DFT results

crystal  case  functional  remark  result
a-In–Ga–Zn–O with cation ratio In:Ga:Zn = 1:3:6  O atom (bonded to 4 Zn at 1.97 to 2.07 Å), defect-free, quenched sample 5  LAK on r2SCAN geometries  such values missed their lab check; a learned potential made the glass  C_Q (e²qQ/h) of ¹⁷O -2.90 MHz
gallium zinc oxide (amorphous, 2 Ga per 1 Zn)  O atom (bonded to 3 Ga; 2.70 Å from the defect) at an O vacancy holding one H (charge +1; as H on metal; the missing O was bonded to 2 Ga and 1 Zn; nearest metals Ga at 1.8 Å, Zn at 2.1 Å, Ga at 2.7 Å, Ga at 3.6 Å and Ga at 3.6 Å)  HSE06 on r2SCAN geometries  such values missed their lab check; a learned potential made the glass  C_Q (e²qQ/h) of ¹⁷O 6.46 MHz
gallium zinc oxide (amorphous, 1 Ga per 5 Zn)  O atom (bonded to 1 Ga and 3 Zn; to 1 Ga and 2 Zn without the defect; 2.94 Å from the defect) at an O vacancy (charge 0; the missing O was bonded to 1 Ga and 3 Zn; nearest metals Ga at 1.4 Å, Zn at 1.7 Å, Zn at 2.0 Å, Zn at 2.3 Å and Zn at 3.4 Å)  LAK on r2SCAN geometries  such values missed their lab check; a learned potential made the glass  C_Q (e²qQ/h) of ¹⁷O 3.55 MHz
amorphous In-Ga-Zn oxide (In:Ga:Zn = 2:1:3)  O atom (bonded to 2 Ga and 1 Zn; 3.93 Å from the defect) at interstitial H (charge -1; as H on metal; nearest metals Zn at 1.7 Å, Zn at 1.9 Å, Zn at 2.5 Å, Zn at 2.8 Å and Zn at 3.1 Å)  HSE06 on r2SCAN geometries  such values missed their lab check; a learned potential made the glass; usually not the lowest form at this charge; includes a lasting rearrangement of the glass  C_Q (e²qQ/h) of ¹⁷O 5.05 MHz
indium zinc oxide (amorphous, 1 In per 2 Zn)  O atom (bonded to 2 In and 2 Zn at 1.96 to 2.16 Å), defect-free, quenched sample 4  LAK on r2SCAN geometries  such values missed their lab check; a learned potential made the glass  C_Q (e²qQ/h) of ¹⁷O 0.76 MHz
indium gallium oxide (amorphous, 1 In per 2 Ga)  O atom (bonded to 1 In and 2 Ga at 1.83 to 2.09 Å) (the 2nd highest in coupling of 3 such), defect-free, quenched sample 6  LAK on r2SCAN geometries  such values missed their lab check; a learned potential made the glass  C_Q (e²qQ/h) of ¹⁷O 5.09 MHz
amorphous Ga-Zn oxide (Ga:Zn = 1:1)  O atom (bonded to 2 Ga and 1 Zn; 3.15 Å from the defect) at an O vacancy (charge +2; the missing O was bonded to 2 Ga and 1 Zn; nearest metals Zn at 1.6 Å, Ga at 2.2 Å, Ga at 2.6 Å, Zn at 3.2 Å and Ga at 3.3 Å)  r2SCAN meta-GGA  such values missed their lab check; a learned potential made the glass; includes a lasting rearrangement of the glass  C_Q (e²qQ/h) of ¹⁷O 4.72 MHz; electric-field-gradient (EFG) asymmetry η 0.42
amorphous In-Zn oxide (In:Zn = 2:1)  O atom (bonded to 2 In and 2 Zn; 2.87 Å from the defect) at interstitial H (charge -1; as a hydroxyl; nearest metals Zn at 2.5 Å, Zn at 2.6 Å, In at 2.7 Å, In at 2.8 Å and In at 2.9 Å)  r2SCAN meta-GGA  such values missed their lab check; a learned potential made the glass; metals trap two of the electrons, and in HSE06 such forms are almost never as stable as charge +1; includes a lasting rearrangement of the glass  C_Q (e²qQ/h) of ¹⁷O 2.10 MHz; electric-field-gradient (EFG) asymmetry η 0.89
gallium zinc oxide (amorphous, 5 Ga per 1 Zn)  O atom (bonded to 3 Ga; 3.68 Å from the defect) at interstitial H (charge +1; as a hydroxyl; nearest metals Ga at 2.4 Å, Ga at 2.4 Å, Ga at 2.8 Å, Zn at 2.9 Å and Ga at 3.0 Å)  HSE06 on r2SCAN geometries  such values missed their lab check; a learned potential made the glass  C_Q (e²qQ/h) of ¹⁷O 5.77 MHz
amorphous In-Ga-Zn oxide (In:Ga:Zn = 2:3:1)  O atom (bonded to 1 Ga and 3 Zn; 3.07 Å from the defect) at interstitial H (charge -1; as H on metal; nearest metals Zn at 1.7 Å, Zn at 2.0 Å, In at 2.4 Å, In at 2.8 Å and Ga at 3.6 Å)  LAK on r2SCAN geometries  such values missed their lab check; a learned potential made the glass; usually not the lowest form at this charge; includes a lasting rearrangement of the glass  C_Q (e²qQ/h) of ¹⁷O -1.89 MHz
gallium zinc oxide (amorphous, 1 Ga per 2 Zn)  O atom (bonded to 1 Ga and 2 Zn; 2.54 Å from the defect) at an O vacancy holding two H (charge 0; as two H on metals; the missing O was bonded to 1 Ga and 3 Zn; nearest metals Ga at 1.7 Å, Zn at 2.2 Å, Zn at 2.4 Å, Zn at 2.5 Å and Zn at 3.3 Å)  LAK on r2SCAN geometries  such values missed their lab check; a learned potential made the glass; includes a lasting rearrangement of the glass  C_Q (e²qQ/h) of ¹⁷O 4.41 MHz
indium gallium oxide (amorphous, 1 In per 5 Ga)  O atom (neighbours Ga at 1.83 Å (which has 4 O), Ga at 1.92 Å (3 O), In at 2.14 Å (6 O); 3.02 Å from the defect) at an O vacancy holding one H (charge -1; as H on metal; the missing O was bonded to 1 In and 2 Ga; nearest metals Ga at 1.3 Å, Ga at 1.8 Å, In at 2.4 Å, Ga at 3.1 Å and Ga at 3.6 Å)  LAK on r2SCAN geometries  such values missed their lab check; a learned potential made the glass; the structure isn't a minimum in HSE06; it may ionize in a larger cell; metals trap two of the electrons, and in HSE06 such forms are almost never as stable as charge +1  C_Q (e²qQ/h) of ¹⁷O 3.42 MHz; electric-field-gradient (EFG) asymmetry η 0.84
indium zinc oxide (amorphous, 1 In per 3 Zn)  O atom (bonded to 1 In and 3 Zn; 2.90 Å from the defect) at an O vacancy (charge +2; the missing O was bonded to 1 In and 3 Zn; nearest metals Zn at 2.1 Å, Zn at 2.1 Å, In at 2.5 Å, Zn at 2.8 Å and In at 3.3 Å)  r2SCAN meta-GGA  such values missed their lab check; a learned potential made the glass  C_Q (e²qQ/h) of ¹⁷O -1.87 MHz; electric-field-gradient (EFG) asymmetry η 0.62
a-In–Ga–Zn–O with cation ratio In:Ga:Zn = 3:1:1  O atom (bonded to 2 In and 2 Zn; 2.86 Å from the defect) at an O vacancy with one H 3.6 Å away (charge -1; as H on metal; the missing O was bonded to 2 In and 1 Zn; the metals nearest to the vacant site are In at 1.6 Å, In at 2.1 Å, In at 2.2 Å, Zn at 2.6 Å and Zn at 3.1 Å)  r2SCAN meta-GGA  such values missed their lab check; a learned potential made the glass; it may ionize in a larger cell; metals trap two of the electrons, and in HSE06 such forms are almost never as stable as charge +1  C_Q (e²qQ/h) of ¹⁷O -2.41 MHz; electric-field-gradient (EFG) asymmetry η 0.62
a-In–Ga–Zn–O with cation ratio In:Ga:Zn = 3:2:1  O atom (bonded to 3 In at 2.06 to 2.23 Å), defect-free, quenched sample 8  r2SCAN with semicore states  such values missed their lab check; a learned potential made the glass  C_Q (e²qQ/h) of ¹⁷O 5.85 MHz
indium gallium oxide (amorphous, 2 In per 1 Ga)  O atom (bonded to 3 In and 1 Ga; 3.77 Å from the defect) at an O vacancy holding one H (charge +1; as H on metal; the missing O was bonded to 2 In and 1 Ga; nearest metals In at 1.9 Å, Ga at 2.0 Å, In at 2.5 Å, In at 3.4 Å and In at 3.4 Å)  r2SCAN meta-GGA  such values missed their lab check; a learned potential made the glass  C_Q (e²qQ/h) of ¹⁷O -2.14 MHz; electric-field-gradient (EFG) asymmetry η 0.15